Computed values

The reaction EtOH → OEt* + H* (by O-H scission; EtOH = ethanol) on m-ZrO2(-111) hydroxylated with 4.5 bridging OH nm⁻² (surface cell area 1.33 nm², p = 10 Pa) was studied in transition-state theory on r2SCAN+rVV10 (remark: this method missed its lab check on sticking probabilities; a lower path may exist; includes a rearrangement of the surface; the product can fall back, so it assumes a further step that takes 1 s; with estimated vibrations), where its log10(r_net / s⁻¹) per site at 150 °C, competing reactions neglected equals -4.5, its log10(r_net / s⁻¹) per site at 250 °C, competing reactions neglected equals -3.9, its log10(r_net / s⁻¹) per site at 350 °C, competing reactions neglected equals -5.0 and its log10(r_net / s⁻¹) per site at 450 °C, competing reactions neglected equals -6.0.
Within ωB97M-V/SMD//B3LYP-D4, the second transition state in the aqueous oxidation of the Si-H bond of Si(OH)2F-H by HO2⁻ (3 further explicit waters, etchant at 1 mol/L, multistep oxidation; at this point: H-O forms, Si-H breaks and O-O breaks) (remark: probably too high, as this functional overestimates saddles with a long O-O bond) is found to have a Si–H(leaving group) Wiberg bond index of 0.51, a charge of the central Si in Knizia's intrinsic atomic orbital scheme of 1.77 e and a partial charge on the leaving hydrogen from intrinsic atomic orbital analysis of -0.14 e.
The reaction Si-N + NH3 → Si-NH2 + H-N of one molecule with one Si-N bond in a-SiCN:H with 39 at.% H (modeled as Si36N22C28H54) (cleavage of one typical 1.77 Å bond between the attacked Si (bonded to 1 N, 3 C) and N (bonded to 3 Si, at 113° and 119° to the cleaved bond)) was studied in PBE0-D3(BJ) on r2SCAN+rVV10 geometries (remark: not checked against measurements; the glass is a bond-switching model), where its initial-state energy (molecule next to the bond) referenced to the free gas and the bare glass equals -0.43 eV.
Within ωB97X-D3(BJ), gaseous Ni(C2H4)(CO)2⁺ (doublet, cation of: dicarbonyl(ethylene)nickel) is found to have a zero-point energy correction of 1.862 eV.
Within PBEsol, Pca2₁ ZrO2 with 6.25% Y on cation sites, compensated by vacancies on 1.56% of O sites (0% biaxially strained (111) film, disorder represented by a single Zr30Y2O63 SQS, concerted polarization flip via Pbcm as the oxygens pass between cations from one side of their plane to the other) (remark: the same calculation in r2SCAN+rVV10 missed its lab check; real films switch at far lower fields) is found to have an intrinsic coercive field for forward switching, from the steepest slope of the energy path of 16.2 MV/cm and a backward-switching intrinsic Ec, from the steepest gradient of the energy–polarization path of 15.0 MV/cm.
Within RPBE, Ta4 cluster on Cu(111) (no reaction with the surface) (remark: the same calculation in r2SCAN+rVV10 missed its lab check) is found to have an energy of the heaped or upright form less the flat-lying form of 0.25 eV.
Within PBE0-D3(BJ)/SMD//B3LYP-D4, the aqueous cleavage of the Si-N bond of Si(SiH3)(NH2)2-NHSiH3 (a cluster model of silicon-rich nitride) by OH⁻ (with 3 extra explicit water molecules and 1 M etchant, via an associative route) (remark: this method missed its lab check; ωB97M-V's Si-N barriers are far below those from measured etch rates) is found to have an effective activation Gibbs energy at 25 °C (maximum rise above the lowest preceding minimum, reactants included) of 53.2 kJ/mol and a decadic logarithm of the Eyring–Polanyi rate per bond in s⁻¹ at 25 °C with etchant at 1 mol dm⁻³ of 3.5.
Within LAK on r2SCAN geometries, an O atom (bonded to 3 In and 1 Zn; 3.91 Å from the defect) at an O vacancy holding two H (charge 0; as two H on metals; the missing O was bonded to 2 Ga and 1 Zn; nearest metals Zn at 1.8 Å, Ga at 2.0 Å, Ga at 2.2 Å, In at 3.6 Å and Zn at 3.7 Å) in a-InGaZnO4 cooled at a rate of 270 × 10¹² K/s (remark: such values missed their lab check; a learned potential made the glass; includes a lasting rearrangement of the glass) is found to have a C_Q (e²qQ/h) of ¹⁷O of -1.96 MHz.
Adsorbed atomic Br on pristine RuAl(110) (θ = 1.00 nm⁻²) was studied in r2SCAN on r2SCAN+rVV10 geometries, where its WF after adsorption equals 4.83 eV.
Within LC-ωPBE-D3(BJ)/SMD//B3LYP-D4, the aqueous cleavage of the Si-H bond of SiH(SiH3)2-H (a cluster model of silicon) by water (helped by F⁻) (3 further explicit waters, etchant at 1 mol/L, associative path) (remark: this method missed its lab check) is found to have a relative Gibbs energy of the pre-reactive complex (25 °C, separated reactants as zero) of 31.4 kJ/mol, a G(TS1) − ΣG(isolated reactants) at 25 °C (Si–O bond formation and 2 H transfers) of 101.0 kJ/mol, a ΔG(INT) vs. separated reactants (adduct, 25 °C) of 103.4 kJ/mol, a G_TS2 − ΣG(isolated reactants) at 25 °C (cleavage of the Si–H bond accompanied by 2 H transfers) of 114.7 kJ/mol and a ΔG of the product complex vs. separated reactants (25 °C) of -19.7 kJ/mol.
a 3 ML film of WS2 with layer sequence (AbA)(BcB)(CaC) (stacking written from the bottom layer up, anion sites capitalized, field-effect doping with two symmetric gates, 300 K electronic temperature, no relaxation upon doping) was studied in r2SCAN+rVV10 (remark: not checked against measurements), where its fraction of holes in layer 1 from the bottom at p = 0.3×10¹³ cm⁻² equals 0.16, its fraction of holes in layer 2 from the bottom at p = 0.3×10¹³ cm⁻² equals 0.56, its fraction of holes in layer 3 from the bottom at p = 0.3×10¹³ cm⁻² equals 0.28, its carrier fraction in layer 1 (counted from the bottom) at 0.3×10¹³ cm⁻² electron doping equals 0.55, its carrier fraction in layer 2 (counted from the bottom) at 0.3×10¹³ cm⁻² electron doping equals 0.33 and its carrier fraction in layer 3 (counted from the bottom) at 0.3×10¹³ cm⁻² electron doping equals 0.12.
Within rev-vdW-DF2, an ordered monolayer of the silanetriol C18H40O3Si (O-H* + R-Si(OH)3 → O-Si(OH)2R* + H2O, R = octadecyl) on β-Si3N4(0001) with 6.0 OH and 6.0 NH per nm² (2 molecules per nm², 1 per cell) (remark: this kind of calculation missed its lab check; the silanes aren't cross-linked) is found to have a ML thickness (top atom of uncoated substrate to top atom of film, leaving out H) of 10.2 Å.
Within optB88-vdW//r2SCAN+rVV10, the reaction [C2H3O2]* + Ru(tmm)(CO)3 → [C2H3O2]Ru(tmm)(CO)2* + CO (Ru(tmm)(CO)3 = tricarbonyl(trimethylenemethane)ruthenium) at a full inhibitor layer of acetic acid (bound by AcOH + OH* → C2H3O2* + H2O; 5.4 per nm²) on amorphous Al2O3 with 7.2 OH per nm² (1.11 nm² cell) (remark: not checked against measurements; one patch of a glass that a learned potential made; the reference layer relaxed to a lower form; the slab has a lower form) is found to have a ΔE_rxn (separated reactants → adsorbed products) of 0.43 eV and an energy of the separated products relative to the separated reactants of 0.64 eV.
gaseous MgCl(NH2) (name: amidochloromagnesium) was studied in ωB97M-V without VV10//ωB97X-D3(BJ) (remark: not checked against measurements), where its mean static electronic polarisability equals 6.97 Å³.
Within r2SCAN-D4/SMD//B3LYP-D4, the aqueous cleavage of the Si-O bond of Si(OH)-O at a bridgehead of the cage Si(OSiH2O)3SiH (a cluster model of SiO2) by water (3 additional explicit water molecules, pure water, associative mechanism) (remark: this method missed its lab check) is found to have a relative Gibbs energy of the pre-reactive complex (25 °C, separated reactants as zero) of 12.4 kJ/mol, a ΔG of TS1 for Si-O bond formation at 25 °C with respect to the separate reactants of 51.8 kJ/mol, a ΔG(INT) vs. separated reactants (adduct, 25 °C) of 45.9 kJ/mol, a Gibbs free energy ΔG at 25 °C of the second transition state, involving cleavage of the Si–O bond and 3 hydrogen transfers, referenced to infinitely separated reactants of 79.3 kJ/mol and a ΔG of the product complex vs. separated reactants (25 °C) of 7.7 kJ/mol.
Within HSE06-D3(BJ)//r2SCAN+rVV10, the reaction aniline → NHPh* + H* (by N-H scission) on native oxide of tungsten, modeled as amorphous WO3 with 4.1 OH per nm² (lateral cell area: 1.46 nm²) (remark: r2SCAN+rVV10 missed its lab check on barriers; one patch of a glass that a learned potential made) is found to have a transition-state energy relative to the adsorbed state of 1.67 eV and a TS energy relative to separated reactants of 0.56 eV.